formula & space group & case & method & result \\
\hline
H$_{2}$CdSiO$_{4}$ & Pm & - & HSE06 & calculated smallest direct gap 4.435 eV \\
BiGaSe2Te & P3m1 & at 1 GPa & MS2 & density of states within about 0.4 eV of the Fermi level 0.202 states/eV per atom \\
Sr$_{3}$BVO$_{7}$ & P6$_{3}$mc & - & PBE+U & lattice constant a 5.417 Å; lattice constant c 14.53 Å \\
Ag$_{3}$Cu$_{3}$Sn$_{2}$ & Pmm2 & (001) biaxial strain, ε = +2% & WC+SOC & density of states within about 0.2 eV of the Fermi level 0.268 states/eV per atom \\